Calculated properties

## gaseous GaMe2(iPr-amd)⁻, doublet, anion of: (N,N'-diisopropylacetamidinato)dimethylgallium
ωB97X-D3(BJ) results
remark: the ion is at best metastable
shortest Ga-C distance (center to ligand): 2.005 Å
longest Ga-C distance (center to ligand): 2.017 Å
Ga-N distance (center to ligand): 1.966 Å
C-Ga-C angle: 113 degrees
C-Ga-N angle: 117 degrees
N-Ga-N angle: 70 degrees